First-principles data

[optB88-vdW//rev-vdW-DF2] surface reaction CH₃CH₂CH₂CH₂_ads → CH₃CH₂CH₂CH_ads + H_ads on TiN(100), N/Ti termination (remark: the same calculation in rev-vdW-DF2 missed its lab check): activation barrier from the adsorbed reactant = 2.05 eV